crystal & theory & remark & harmonic free energy of adsorption at 10 Pa (200 °C) [eV] & harmonic free energy of adsorption at 10 Pa (300 °C) [eV] & harmonic free energy of adsorption at 10 Pa (400 °C) [eV] \\
\hline
Mo(C6H6)2 adsorbed on Mo/N-terminated β-Mo2N(001) & rev-vdW-DF2 & this method missed its lab check on binding energies & -0.47 & -0.20 & 0.07 \\
N$_{2}$* on Al/Co-terminated CoAl(110) & optB88-vdW//rev-vdW-DF2 & the same calculation in rev-vdW-DF2 missed its lab check on binding energies & 0.22 & 0.45 & 0.67 \\
WOI$_{2}$ adsorbed on the Si-terminated (112) surface of tetragonal WSi$_{2}$ & optB88-vdW//rev-vdW-DF2 & the same calculation in rev-vdW-DF2 missed its lab check on binding energies; the surface itself rearranges; some starts fell apart, so it may be short-lived & -3.06 & -2.74 & -2.43 \\
CH4 adsorbed on Mo(110) & rev-vdW-DF2 & this method missed its lab check on binding energies & 0.65 & 0.79 & 0.93 \\
AlHCl2 adsorbed on Al/Ir-terminated IrAl(110) & RPBE//rev-vdW-DF2 & the same calculation in rev-vdW-DF2 missed its lab check on binding energies; a bond is so stretched that an adsorbate may be little more than its pieces & -1.03 & -0.78 & -0.53 \\
CH$_{3}$CH$_{2}$CHCH$_{2}$* on Ru(10$\bar{1}$5) & RPBE//rev-vdW-DF2 & the same calculation in rev-vdW-DF2 missed its lab check on binding energies & 0.42 & 0.69 & 0.96 \\
cyclo[CH$_{2}$CH$_{2}$CH$_{2}$CH$_{2}$CH$_{2}$]* on Si-terminated RhSi(011) (MnP structure, b < a < c) & r2SCAN+rVV10//rev-vdW-DF2 & the same calculation in rev-vdW-DF2 missed its lab check on binding energies & 0.61 & 0.85 & 1.08 \\
SiH$_{3}$I adsorbed at the Ru/Si-terminated (110) face of CsCl-type RuSi & RPBE//rev-vdW-DF2 & the same calculation in rev-vdW-DF2 missed its lab check on binding energies; a pose with a barely broken bond is lower; some starts fell apart, so it may be short-lived & 0.32 & 0.58 & 0.83 \\
adsorbed CH$_{3}$CH(CH$_{3}$)NH$_{2}$ on Ni–Si-terminated NiSi(010) (lattice constants ordered b < a < c) & rev-vdW-DF2 & this method missed its lab check on binding energies & -0.22 & 0.04 & 0.29 \\
AlH$_{2}$I* on Cu(111) & rev-vdW-DF2 & this method missed its lab check on binding energies & -0.70 & -0.44 & -0.19 \\
O$_{2}$ adsorbed on the Si-terminated (112) surface of tetragonal MoSi$_{2}$ & r2SCAN+rVV10//rev-vdW-DF2 & the same calculation in rev-vdW-DF2 missed its lab check on binding energies; the surface itself rearranges; some starts fell apart, so it may be short-lived & -1.11 & -0.86 & -0.62 \\
HCHO* on Rh(211) & RPBE//rev-vdW-DF2 & the same calculation in rev-vdW-DF2 missed its lab check on binding energies & 0.39 & 0.64 & 0.88 \\
SiBr4 adsorbed on Si-terminated NbSi2(10-12) & r2SCAN+rVV10//rev-vdW-DF2 & the same calculation in rev-vdW-DF2 missed its lab check on binding energies & 0.76 & 1.01 & 1.26 \\
cyclo[C(CH3)CH2CH2CH2CH] adsorbed on Sc/Si-terminated ScSi(010) (axes c < a < b) & rev-vdW-DF2 & this method missed its lab check on binding energies; the program warned about an electronic state & 0.39 & 0.65 & 0.90 \\
SiH$_{2}$(CH$_{3}$)$_{2}$* on Ni(111) & r2SCAN+rVV10//rev-vdW-DF2 & the same calculation in rev-vdW-DF2 missed its lab check on binding energies; some starts fell apart, so it may be short-lived & 0.69 & 0.90 & 1.11 \\
SiH$_{2}$Cl$_{2}$ adsorbed on the (131) surface of C54-phase TiSi$_{2}$ with mixed Si/Ti termination (lattice parameters a < b < c) & RPBE//rev-vdW-DF2 & the same calculation in rev-vdW-DF2 missed its lab check on binding energies; some starts fell apart, so it may be short-lived & 0.55 & 0.80 & 1.04 \\
Al(CH3CH(CH2)CH3)3 adsorbed on Al/Ni-terminated NiAl(110) & r2SCAN+rVV10//rev-vdW-DF2 & the same calculation in rev-vdW-DF2 missed its lab check on binding energies; some starts fell apart, so it may be short-lived & 0.06 & 0.36 & 0.65 \\
CH$_{3}$OH adsorbed on Ni-terminated δ-Ni$_{2}$Si(100) (axes b < a < c) & rev-vdW-DF2 & this method missed its lab check on binding energies & 0.35 & 0.58 & 0.81 \\
CH3CN adsorbed on Ir(111) & r2SCAN+rVV10//rev-vdW-DF2 & the same calculation in rev-vdW-DF2 missed its lab check on binding energies & -0.33 & -0.07 & 0.19 \\
CH$_{3}$C(O)CHCCH$_{2}$* on Al/Sc-terminated Al$_{3}$Sc(111) & r2SCAN+rVV10//rev-vdW-DF2 & the same calculation in rev-vdW-DF2 missed its lab check on binding energies & -1.98 & -1.67 & -1.36 \\
(CH3)3CNH2 adsorbed on W(110) & rev-vdW-DF2 & this method missed its lab check on binding energies & -0.12 & 0.14 & 0.40 \\
adsorbed HCN on the Al-terminated γ-TiAl(110) surface & RPBE//rev-vdW-DF2 & the same calculation in rev-vdW-DF2 missed its lab check on binding energies & -0.40 & -0.14 & 0.11 \\
PtF$_{5}$ on the Si-terminated PtSi(011) surface (axes b < a < c) & rev-vdW-DF2 & this method missed its lab check on binding energies; some starts fell apart, so it may be short-lived & -5.06 & -4.79 & -4.53 \\
SiH$_{3}$N(CH$_{3}$)$_{2}$* on Co/Si-terminated CoSi(100) & optB88-vdW//rev-vdW-DF2 & the same calculation in rev-vdW-DF2 missed its lab check on binding energies; some starts fell apart, so it may be short-lived & -0.55 & -0.26 & 0.02 \\